When Co2Si (Co2Si type, orthorhombic, Pnma) is measured, the formation enthalpy is -27.6 kcal/mol. Within RPBE, alpha-Co₂Si (spin-polarized, FM) (remark: doubtful: it includes the strain energy of another functional's geometry) is found to have a heat of formation of -0.39 eV per atom.